| compound | system | functional | remark | nearest-neighbor F-Al distance (charge state +1) [Å] | off-center distance of the F dopant, charge state +1 [Å] |
|---|---|---|---|---|---|
| rhombohedral perovskite lanthanum aluminum oxide | F on the O site (F_O) | HSE06 | this charge state isn't settled | 2.02 | 0.01 |